First-principles data

Task: estimate the LAK on r²SCAN geometries result for an O atom (bonded to 1 In and 2 Ga; 3.82 Å from the defect) at interstitial H (charge +1; as a hydroxyl; nearest metals Ga at 2.4 Å, In at 2.6 Å, Zn at 3.2 Å, Zn at 3.4 Å and Ga at 3.8 Å) in amorphous InGaZnO4 with a low mass density of 5.24 g cm⁻³ (remark: such values missed their lab check; a learned potential made the glass; the structure isn't a minimum in HSE06).
Answer: ¹⁷O quadrupole coupling C_Q (eQV_zz/h) 5.86 MHz